{"compound": "trigonal Pt₂Al₃", "space_group": "P3̄m1", "system": "suspended (0001)-oriented film, 0.52 nm in thickness,, 5 atomic layers, both faces Al-terminated and cut 0.97 Å above the next Pt layer, 300 K, current along [11-20]", "method": "PBEsol on rescaled r2SCAN geometries", "remark": "not checked against measurements", "ballistic conductance per width (Fermi level shifted by -0.2 eV) [G₀/nm]": 4.19, "ballistic conductance per width (Fermi level shifted by -0.1 eV) [G₀/nm]": 5.00, "ballistic conductance per width (Fermi level shifted by +0.1 eV) [G₀/nm]": 3.37, "ballistic conductance per width (Fermi level shifted by +0.2 eV) [G₀/nm]": 2.65}
{"compound": "tetragonal zirconium trialuminide (Al₃Zr)", "space_group": "I4/mmm", "system": "suspended (001)-oriented film, 1.08 nm in thickness,, D023 structure, 7 atomic layers, both faces Al-terminated and cut 2.14 Å above the next Al/Zr layer, 300 K, current along [010]", "method": "r2SCAN meta-GGA", "remark": "not checked against measurements", "ballistic conductance per width [G₀/nm]": 7.77, "ballistic conductance per cross-sectional area [×10¹⁵ S/m²]": 0.559, "ratio to the bulk's ballistic conductance per area": 1.29, "ratio to the bulk's conductivity (at the same constant relaxation time)": 1.19}
{"compound": "NbP", "space_group": "I41md", "system": "free-standing 0.67 nm thick (100) film, 4 atomic layers, with 2.6 F atoms/nm² adsorbed in an ordered layer on the top face, 300 K, current along [010]", "method": "RPBE on rescaled r2SCAN geometries", "remark": "not checked against measurements", "ballistic conductance per width (Fermi level shifted by -0.2 eV) [G₀/nm]": 3.73, "ballistic conductance per width (Fermi level shifted by -0.1 eV) [G₀/nm]": 3.22, "ballistic conductance per width (Fermi level shifted by +0.1 eV) [G₀/nm]": 3.60, "ballistic conductance per width (Fermi level shifted by +0.2 eV) [G₀/nm]": 2.97}
{"compound": "tetragonal molybdenum disilicide (MoSi₂)", "space_group": "I4/mmm", "system": "suspended (001)-oriented film, 1.17 nm in thickness,, 9 atomic layers, both faces Si-terminated and cut 1.29 Å above the next Mo layer, with 9.7 N atoms/nm² adsorbed in an ordered layer on the top face, 300 K, current along [110]", "method": "r2SCAN meta-GGA", "remark": "not checked against measurements", "ballistic conductance per width [G₀/nm]": 6.19, "ballistic conductance per cross-sectional area [×10¹⁵ S/m²]": 0.409, "ratio to the bulk's ballistic conductance per area": 3.63, "ratio to the bulk's conductivity (at the same constant relaxation time)": 2.70, "ratio to the clean film's ballistic conductance (along the same crystal direction)": 1.79}
{"compound": "cubic PtAl", "space_group": "P2₁3", "system": "suspended (100)-oriented film, 1.22 nm in thickness,, 10 atomic layers, both faces Al/Pt-terminated and cut 0.92 Å above the next Al/Pt layer, with 4.2 N atoms/nm² adsorbed in an ordered layer on the top face, 300 K, current along the more conductive in-plane <100> axis", "method": "PBEsol on rescaled r2SCAN geometries", "remark": "not checked against measurements", "ballistic conductance per width (Fermi level shifted by -0.2 eV) [G₀/nm]": 3.90, "ballistic conductance per width (Fermi level shifted by -0.1 eV) [G₀/nm]": 3.52, "ballistic conductance per width (Fermi level shifted by +0.1 eV) [G₀/nm]": 4.60, "ballistic conductance per width (Fermi level shifted by +0.2 eV) [G₀/nm]": 5.10}
{"compound": "orthorhombic titanium monosilicide (TiSi)", "space_group": "Pnma", "system": "suspended (010)-oriented film, 1.45 nm in thickness,, 8 atomic layers, 300 K, current along [100]", "method": "PBEsol on rescaled r2SCAN geometries", "remark": "not checked against measurements", "ballistic conductance per width [G₀/nm]": 3.97, "ballistic conductance per cross-sectional area [×10¹⁵ S/m²]": 0.213, "ratio to the bulk's ballistic conductance per area": 0.839, "ratio to the bulk's conductivity (at the same constant relaxation time)": 0.482}
{"compound": "cubic purple plague (AuAl₂)", "space_group": "Fm3̄m", "system": "suspended (110)-oriented film, 2.34 nm in thickness,, 11 atomic layers, 300 K, current along [1-10]", "method": "RPBE on rescaled r2SCAN geometries", "remark": "not checked against measurements", "ballistic conductance per width (Fermi level shifted by -0.2 eV) [G₀/nm]": 19.6, "ballistic conductance per width (Fermi level shifted by -0.1 eV) [G₀/nm]": 19.4, "ballistic conductance per width (Fermi level shifted by +0.1 eV) [G₀/nm]": 18.9, "ballistic conductance per width (Fermi level shifted by +0.2 eV) [G₀/nm]": 18.5}
{"compound": "cubic Al₂Sc", "space_group": "Fd3̄m", "system": "suspended (110)-oriented film, 1.16 nm in thickness,, 9 atomic layers, both faces Al-terminated, 300 K, current along [1-10]", "method": "PBEsol on rescaled r2SCAN geometries", "remark": "not checked against measurements", "ballistic conductance per width (Fermi level shifted by -0.2 eV) [G₀/nm]": 9.04, "ballistic conductance per width (Fermi level shifted by -0.1 eV) [G₀/nm]": 8.70, "ballistic conductance per width (Fermi level shifted by +0.1 eV) [G₀/nm]": 6.13, "ballistic conductance per width (Fermi level shifted by +0.2 eV) [G₀/nm]": 6.89}
{"compound": "cubic scandium trialuminide (Al₃Sc)", "space_group": "Pm3̄m", "system": "suspended (110)-oriented film, 1.3 nm in thickness,, 9 atomic layers, both faces Al-terminated, with 4.2 Cl atoms/nm² adsorbed in an ordered layer on the top face, 300 K, current along [001]", "method": "r2SCAN meta-GGA", "remark": "not checked against measurements", "ballistic conductance per width [G₀/nm]": 9.10, "ballistic conductance per cross-sectional area [×10¹⁵ S/m²]": 0.542, "ratio to the bulk's ballistic conductance per area": 0.934, "ratio to the bulk's conductivity (at the same constant relaxation time)": 0.634, "ratio to the clean film's ballistic conductance (along the same crystal direction)": 0.874}
{"compound": "Ru", "space_group": "P63/mmc", "system": "free-standing 0.68 nm thick (11-20) film, 5 atomic layers, with 5 O atoms/nm² adsorbed in an ordered layer on the top face, 300 K, current along [0001]", "method": "PBEsol on rescaled r2SCAN geometries", "remark": "not checked against measurements; functionals differ widely on its moments", "ballistic conductance per width (Fermi level shifted by -0.2 eV) [G₀/nm]": 6.77, "ballistic conductance per width (Fermi level shifted by -0.1 eV) [G₀/nm]": 7.86, "ballistic conductance per width (Fermi level shifted by +0.1 eV) [G₀/nm]": 8.84, "ballistic conductance per width (Fermi level shifted by +0.2 eV) [G₀/nm]": 8.32}
{"compound": "orthorhombic titanium disilicide (TiSi₂)", "space_group": "Fddd", "system": "suspended (010)-oriented film, 1.24 nm in thickness,, with a the shortest axis and c the longest, 18 atomic layers, both faces Si-terminated and cut 0.72 Å above the next Ti layer, with 4.9 N atoms/nm² adsorbed in an ordered layer on the top face, 300 K, current along [100]", "method": "RPBE on rescaled r2SCAN geometries", "remark": "not checked against measurements; partly reconstructed from the ideal cut", "ballistic conductance per width [G₀/nm]": 6.87, "ballistic conductance per cross-sectional area [×10¹⁵ S/m²]": 0.427, "ratio to the bulk's ballistic conductance per area": 0.645, "ratio to the bulk's conductivity (at the same constant relaxation time)": 0.442, "ratio to the clean film's ballistic conductance (along the same crystal direction)": 0.745}
{"compound": "orthorhombic rhodium silicide (RhSi)", "space_group": "Pnma", "system": "suspended (001)-oriented film, 1.91 nm in thickness,, 24 atomic layers, both faces Si-terminated and cut 0.93 Å above the next Rh layer, 300 K, current along [100]", "method": "RPBE on rescaled r2SCAN geometries", "remark": "not checked against measurements", "ballistic conductance per width [G₀/nm]": 3.03, "ballistic conductance per cross-sectional area [×10¹⁵ S/m²]": 0.121, "ratio to the bulk's ballistic conductance per area": 1.05, "ratio to the bulk's conductivity (at the same constant relaxation time)": 1.03}
{"compound": "Ta2Si", "space_group": "I4/mcm", "system": "free-standing 1.17 nm thick (101) film, 18 atomic layers, both faces Ta-terminated and cut 0.34 Å above the next Si layer, 300 K, current along [010]", "method": "PBEsol on rescaled r2SCAN geometries", "remark": "not checked against measurements", "ballistic conductance per width [G₀/nm]": 4.81, "ballistic conductance per cross-sectional area [×10¹⁵ S/m²]": 0.319, "ratio to the bulk's ballistic conductance per area": 0.807, "ratio to the bulk's conductivity (at the same constant relaxation time)": 0.394}
{"compound": "cubic osmium monosilicide (OsSi)", "space_group": "Pm3̄m", "system": "suspended (110)-oriented film, 1.25 nm in thickness,, 6 atomic layers, 300 K, current along [1-10]", "method": "PBEsol + non-self-consistent spin-orbit coupling on rescaled r2SCAN geometries", "remark": "not checked against measurements", "ballistic conductance per width [G₀/nm]": 6.73, "ballistic conductance per cross-sectional area [×10¹⁵ S/m²]": 0.418, "ratio to the bulk's ballistic conductance per area": 1.22, "ratio to the bulk's conductivity (at the same constant relaxation time)": 0.608}
{"compound": "Ag", "space_group": "Fm-3m", "system": "free-standing 0.71 nm thick (111) film, 3 atomic layers, with 6.9 Cl atoms/nm² adsorbed in an ordered layer on the top face, 300 K, current along [1-21]", "method": "r2SCAN meta-GGA", "remark": "not checked against measurements; the adsorbed atoms are so close that they probably repel and overlap", "ballistic conductance per width (Fermi level shifted by -0.2 eV) [G₀/nm]": 7.68, "ballistic conductance per width (Fermi level shifted by -0.1 eV) [G₀/nm]": 7.80, "ballistic conductance per width (Fermi level shifted by +0.1 eV) [G₀/nm]": 6.50, "ballistic conductance per width (Fermi level shifted by +0.2 eV) [G₀/nm]": 6.62}
{"compound": "hexagonal molybdenum phosphide (MoP)", "space_group": "P6̄m2", "system": "suspended (112̄0)-oriented film, 1.13 nm in thickness,, 7 atomic layers, with 5.6 N atoms/nm² adsorbed in an ordered layer on the top face, 300 K, current along [0001]", "method": "RPBE on rescaled r2SCAN geometries", "remark": "not checked against measurements; functionals differ widely on its moments", "ballistic conductance per width (Fermi level shifted by -0.2 eV) [G₀/nm]": 5.89, "ballistic conductance per width (Fermi level shifted by -0.1 eV) [G₀/nm]": 7.06, "ballistic conductance per width (Fermi level shifted by +0.1 eV) [G₀/nm]": 6.28, "ballistic conductance per width (Fermi level shifted by +0.2 eV) [G₀/nm]": 5.96}
{"compound": "hexagonal titanium (Ti)", "space_group": "P6₃/mmc", "system": "suspended (101̄0)-oriented film, 1.78 nm in thickness,, 14 atomic layers, both faces Ti-terminated and cut 0.85 Å above the next layer, 300 K, current along [0001]", "method": "PBEsol on rescaled r2SCAN geometries", "remark": "not checked against measurements; functionals differ widely on its moments", "ballistic conductance per width (Fermi level shifted by -0.2 eV) [G₀/nm]": 10.4, "ballistic conductance per width (Fermi level shifted by -0.1 eV) [G₀/nm]": 10.9, "ballistic conductance per width (Fermi level shifted by +0.1 eV) [G₀/nm]": 14.8, "ballistic conductance per width (Fermi level shifted by +0.2 eV) [G₀/nm]": 18.0}
{"compound": "orthorhombic iridium monosilicide (IrSi)", "space_group": "Pnma", "system": "suspended (101)-oriented film, 1.25 nm in thickness,, 18 atomic layers, both faces Ir-terminated and cut 0.21 Å above the next Si layer, 300 K, current along [10-1]", "method": "RPBE on rescaled r2SCAN geometries", "remark": "not checked against measurements; functionals differ widely on its moments", "ballistic conductance per width [G₀/nm]": 4.28, "ballistic conductance per cross-sectional area [×10¹⁵ S/m²]": 0.263, "ratio to the bulk's ballistic conductance per area": 0.986, "ratio to the bulk's conductivity (at the same constant relaxation time)": 0.842}
{"compound": "Re", "space_group": "P63/mmc", "system": "free-standing 0.45 nm thick (0001) film, 2 atomic layers, 300 K, current along [11-20]", "method": "RPBE on rescaled r2SCAN geometries", "remark": "not checked against measurements", "ballistic conductance per width (Fermi level shifted by -0.2 eV) [G₀/nm]": 7.13, "ballistic conductance per width (Fermi level shifted by -0.1 eV) [G₀/nm]": 7.08, "ballistic conductance per width (Fermi level shifted by +0.1 eV) [G₀/nm]": 8.68, "ballistic conductance per width (Fermi level shifted by +0.2 eV) [G₀/nm]": 7.90}
{"compound": "cubic molybdenum (Mo)", "space_group": "Im3̄m", "system": "suspended (111)-oriented film, 1.18 nm in thickness,, 13 atomic layers, with 5.8 Cl atoms/nm² adsorbed in an ordered layer on the top face, 300 K, current along [10-1]", "method": "r2SCAN meta-GGA", "remark": "not checked against measurements", "ballistic conductance per width [G₀/nm]": 6.33, "ballistic conductance per cross-sectional area [×10¹⁵ S/m²]": 0.414, "ratio to the bulk's ballistic conductance per area": 0.360, "ratio to the bulk's conductivity (at the same constant relaxation time)": 0.111, "ratio to the clean film's ballistic conductance (along the same crystal direction)": 0.873}
{"compound": "cubic ScAl", "space_group": "Pm3̄m", "system": "suspended (110)-oriented film, 0.72 nm in thickness,, 3 atomic layers, 300 K, current along [1-10]", "method": "r2SCAN meta-GGA", "remark": "not checked against measurements", "ballistic conductance per width [G₀/nm]": 5.76, "ballistic conductance per cross-sectional area [×10¹⁵ S/m²]": 0.624, "ratio to the bulk's ballistic conductance per area": 1.61, "ratio to the bulk's conductivity (at the same constant relaxation time)": 1.11}
{"compound": "orthorhombic hafnium disilicide (HfSi₂)", "space_group": "Cmcm", "system": "suspended (110)-oriented film, 1.18 nm in thickness,, 20 atomic layers, both faces Si-terminated and cut 0.38 Å above the next Si layer, 300 K, current along [1-10]", "method": "r2SCAN meta-GGA", "remark": "not checked against measurements", "ballistic conductance per width (Fermi level shifted by -0.2 eV) [G₀/nm]": 3.25, "ballistic conductance per width (Fermi level shifted by -0.1 eV) [G₀/nm]": 3.15, "ballistic conductance per width (Fermi level shifted by +0.1 eV) [G₀/nm]": 3.73, "ballistic conductance per width (Fermi level shifted by +0.2 eV) [G₀/nm]": 3.56}
{"compound": "hexagonal niobium disilicide (NbSi₂)", "space_group": "P6₂22", "system": "suspended (101̄1)-oriented film, 0.78 nm in thickness,, 20 atomic layers, both faces Si-terminated and cut 0.67 Å above the next Si layer, 300 K, current along [1-210]", "method": "PBEsol on rescaled r2SCAN geometries", "remark": "not checked against measurements; partly reconstructed from the ideal cut", "ballistic conductance per width (Fermi level shifted by -0.2 eV) [G₀/nm]": 2.13, "ballistic conductance per width (Fermi level shifted by -0.1 eV) [G₀/nm]": 1.65, "ballistic conductance per width (Fermi level shifted by +0.1 eV) [G₀/nm]": 1.65, "ballistic conductance per width (Fermi level shifted by +0.2 eV) [G₀/nm]": 1.26}
{"compound": "trigonal ditantalum nitride (Ta₂N)", "space_group": "P3̄m1", "system": "suspended (011̄1)-oriented film, 1.87 nm in thickness,, 24 atomic layers, both faces Ta-terminated and cut 0.18 Å above the next N layer, 300 K, current along [11-2-3]", "method": "PBEsol + non-self-consistent spin-orbit coupling on rescaled r2SCAN geometries", "remark": "not checked against measurements", "ballistic conductance per width (Fermi level shifted by -0.2 eV) [G₀/nm]": 10.5, "ballistic conductance per width (Fermi level shifted by -0.1 eV) [G₀/nm]": 11.1, "ballistic conductance per width (Fermi level shifted by +0.1 eV) [G₀/nm]": 13.7, "ballistic conductance per width (Fermi level shifted by +0.2 eV) [G₀/nm]": 15.0}